{"compound": "the reaction SiH3Br* → SiH3* + Br* on Mo(111)", "method": "harmonic transition-state theory on r2SCAN+rVV10//rev-vdW-DF2", "remark": "the same calculation in rev-vdW-DF2 missed its lab check on barriers; it probably has a faster way to split; no saddle was found on the path", "log10 of the forward rate coefficient in s⁻¹ at 200 °C": 12.9, "log10 of the forward rate coefficient in s⁻¹ at 300 °C": 13.0, "log10 of the forward rate coefficient in s⁻¹ at 400 °C": 13.1, "log10 kb (s⁻¹ per site, unit coverages) at 300 °C": -8.0, "log10 γ at 300 °C, γ = reaction probability per gas-surface collision": 0.0}
{"compound": "surface reaction CHCHCCH₂O_ads → CCHCCH₂O_ads + H_ads on single-crystal Ru(101̄1)", "method": "harmonic transition-state theory on r2SCAN+rVV10//rev-vdW-DF2", "remark": "the same calculation in rev-vdW-DF2 missed its lab check on barriers", "log10 of the forward rate coefficient in s⁻¹ at 200 °C": 7.1, "log10 of the forward rate coefficient in s⁻¹ at 300 °C": 8.2, "log10 of the forward rate coefficient in s⁻¹ at 400 °C": 9.0, "log10 kb (s⁻¹ per site, unit coverages) at 300 °C": 5.1}